IGZO (space group P2/m), Li–F defect pair (Li_Zn–F_O), with its cations ordered, in its lowest form at each charge | DD-r2SCAN (remark: the supercell may bias an open shell's anisotropy; not checked against measurements) | minimum principal component of the elastic dipole tensor, charge state +2, Fermi level at the valence band maximum (positive for expansion): 1.8 eV | middle principal elastic dipole moment at charge +2, Fermi level at VBM (sign convention: positive expands the crystal): 5.4 eV | P_max(q = +2, EF = E_VBM), largest eigenvalue of the elastic dipole tensor (positive = expansion): 11.1 eV